Task: estimate the DFT (PBEsol) result for SiO2 (space group C2) (-2% [010] uniaxial strain).
Answer: energy relative to the unstrained cell 1.524 meV/atom and uniaxial stress, positive in tension -1.330 GPa

Task: estimate the PET-OMAD-S (machine-learned potential) result for In3P2Sb (space group P3m1) (biaxial ε_∥ = -1%, (0001) plane).
Answer: energy relative to the unstrained cell 1.900 meV/atom and mean in-plane stress, positive in tension -1.090 GPa

Q: What does SevenNet-l3i5 (machine-learned potential) give for Mn2Y2O7 (space group Fd-3m) (biaxial ε_∥ = -1.5%, (001) plane)?
A: The energy relative to the unstrained cell is 5.384 meV/atom and the mean in-plane stress, positive in tension is -5.042 GPa.

Q: What does PET-OMAD-S (machine-learned potential) give for Ag2LaLi (space group P4/mmm) (-0.8% [110] uniaxial strain)?
A: The energy relative to the unstrained cell is 0.083 meV/atom and the uniaxial stress, positive in tension is -0.143 GPa.

Task: estimate the PET-OMat-S (machine-learned potential) result for a sheet of HfSn2S5Se (+1.2% biaxial strain in its plane).
Answer: energy relative to the unstrained cell 2.778 meV/atom and mean in-plane stress, positive in tension 0.909 N/m

Q: What does DFT-LDA give for PdPt2Ni (space group Pmmm) (-2.4% uniaxial strain along [010]) (remark: doubtful)?
A: The energy relative to the unstrained cell is 3.070 meV/atom and the uniaxial stress, positive in tension is -2.846 GPa.

Q: What does PET-OMAD-S (machine-learned potential) give for ZnHgPI (space group Pmm2) (biaxial ε_∥ = +2%, (001) plane)?
A: The energy relative to the unstrained cell is 4.892 meV/atom and the mean in-plane stress, positive in tension is 1.384 GPa.

Q: What does MACE-MPA-0 (machine-learned potential) give for YSc5N6 (space group Pmmm) (-1% biaxial strain in the (001) plane)?
A: The energy relative to the unstrained cell is 3.289 meV/atom and the mean in-plane stress, positive in tension is -4.419 GPa.

Q: What does MACE-MPA-0 (machine-learned potential) give for zinc-blende GaAs (space group F-43m) (-1.5% biaxial strain in the (001) plane)?
A: The energy relative to the unstrained cell is 2.987 meV/atom and the mean in-plane stress, positive in tension is -1.365 GPa.

Q: What does PET-MAD-S 1.6 (machine-learned potential) give for WSnNa6O8 (space group P2) (+2.4% biaxial strain in (001), no Poisson relaxation)?
A: The energy relative to the unstrained cell is 8.039 meV/atom and the mean in-plane stress, positive in tension is 4.177 GPa.

Q: What does GFN1-xTB (tight binding) give for ordered Ga1.5Al0.5O3 (space group Cm) (-1.2% [010] uniaxial strain)?
A: The energy relative to the unstrained cell is 0.765 meV/atom and the uniaxial stress, positive in tension is -1.851 GPa.

Q: What does PET-OMAD-S (machine-learned potential) give for ordered In0.5Ga0.5As0.5Sb0.5 (space group Pmm2) (-2.4% [100] uniaxial strain)?
A: The energy relative to the unstrained cell is 3.112 meV/atom and the uniaxial stress, positive in tension is -1.446 GPa.

Task: estimate the MACE-MPA-0+D3(BJ) (machine-learned potential) result for InGaP2 (space group P3m1) (-1.5% biaxial strain in the (0001) plane).
Answer: energy relative to the unstrained cell 5.001 meV/atom and mean in-plane stress, positive in tension -2.357 GPa

Task: estimate the PBE+D3 result for stannite-type SnZnCu2Se4 (biaxial ε_∥ = +1.5%, (100) plane).
Answer: energy relative to the unstrained cell 1.864 meV/atom and mean in-plane stress, positive in tension 0.965 GPa

Q: What does DFT (PBEsol) give for ordered LiTa0.5Nb0.5O3 (space group R3) (-3% axial strain along [0001] at fixed cross-section)?
A: The energy relative to the unstrained cell is 8.330 meV/atom and the uniaxial stress, positive in tension is -8.024 GPa.

Q: What does PET-MAD-S 1.6 (machine-learned potential) give for wurtzite MgTe (space group P6_3mc) (biaxial ε_∥ = +1%, (11-20) plane)?
A: The energy relative to the unstrained cell is 1.222 meV/atom and the mean in-plane stress, positive in tension is 0.554 GPa.

Task: estimate the MACE-MPA-0 (machine-learned potential) result for Ta2LuYO8 (space group C2) (biaxial ε_∥ = +1.2%, (001) plane).
Answer: energy relative to the unstrained cell 2.451 meV/atom and mean in-plane stress, positive in tension 2.552 GPa

Q: What does MACE-MPA-0 (machine-learned potential) give for MgSiO3 (space group R3c) (-1.5% uniaxial strain along [0001])?
A: The energy relative to the unstrained cell is 2.084 meV/atom and the uniaxial stress, positive in tension is -5.213 GPa.

Task: estimate the PET-OMAD-S (machine-learned potential) result for chalcopyrite GaCuTe2 (space group I-42d) (biaxial ε_∥ = -1.6%, (001) plane).
Answer: energy relative to the unstrained cell 2.758 meV/atom and mean in-plane stress, positive in tension -1.054 GPa

Task: estimate the DFT (PBEsol) result for W2GaCuO8 (space group P2) (-3.6% [001] uniaxial strain).
Answer: energy relative to the unstrained cell 9.708 meV/atom and uniaxial stress, positive in tension -8.030 GPa

Task: estimate the PET-OMat-S (machine-learned potential) result for Ga3As2Sb (space group Imm2) (biaxial ε_∥ = +1.5%, (001) plane).
Answer: energy relative to the unstrained cell 3.123 meV/atom and mean in-plane stress, positive in tension 1.281 GPa

Q: What does MACE-MPA-0 (machine-learned potential) give for MnSbSe2I (space group C2/m) (+4.5% biaxial strain in the (001) plane, other dimensions held)?
A: The energy relative to the unstrained cell is 22.23 meV/atom and the mean in-plane stress, positive in tension is 2.464 GPa.

Q: What does MS2 give for Sn2GeTe3 (space group P-3m1) (+2% biaxial strain in the (0001) plane) (remark: doubtful)?
A: The energy relative to the unstrained cell is 2.996 meV/atom.

Task: estimate the rev-vdW-DF2 result for Mo3TiSe3Te5 (space group P3m1) (+3% biaxial strain in (0001), no Poisson relaxation) (remark: doubtful).
Answer: energy relative to the unstrained cell 19.33 meV/atom